DFT results

- cubic GaP, Ga self-interstitial, charge 0, spin 1/2, about Cs symmetry, nucleus: P with 4 Ga at 2.36 to 2.38 Å, 3.45 Å from the atom with the most spin, mean of 2 alike: HSE (remark: this charge is never the stable one; the state is in doubt; the isotropic part lacks core polarization) A_iso(³¹P) 58.0 MHz, ³¹P dipolar HFC A_dip (A∥ = A_iso + 2A_dip) 2.89 MHz
- 4H-SiC, P replacing Si neighboring a vacant Si site, 4H polytype, charge -1, spin 1, on the hexagonal site of Si and the quasi-cubic site of Si, about Cs symmetry, nucleus: P with 4 C at 1.69 to 1.86 Å, part of the defect, 3.73 Å from the atom with the most spin: PBEsol on HSE06 geometries (remark: the isotropic part lacks core polarization; in a test radical the isotropic part was over 25% off the all-electron value) A_iso(³¹P) -2.13 MHz, ³¹P dipolar HFC A_dip (A∥ = A_iso + 2A_dip) 0.49 MHz
- zinc-blende InP, P self-interstitial, charge +2, spin 1/2, about C3v symmetry, nucleus: P with 4 In at 2.56 to 2.57 Å, 3.19 Å from the atom with the most spin: r2SCAN on HSE06 geometries (remark: this charge is never the stable one; the isotropic part lacks core polarization) A_iso(³¹P) 77.8 MHz, ³¹P dipolar HFC A_dip (A∥ = A_iso + 2A_dip) 3.31 MHz
- β-Si3N4 (P63/m), O on N's site next to P on Si's site, charge +1, spin 1/2, on the N site with 3 Si at a mean 1.73 Å, about Cs symmetry, nucleus: P with 3 N at 1.65 to 1.66 Å, part of the defect and with the most spin: PBEsol on HSE06 geometries (remark: this charge is never the stable one; the isotropic part lacks core polarization; in a test radical the isotropic part was over 25% off the all-electron value) A_iso(³¹P) 1968 MHz, ³¹P dipolar HFC A_dip (A∥ = A_iso + 2A_dip) 154 MHz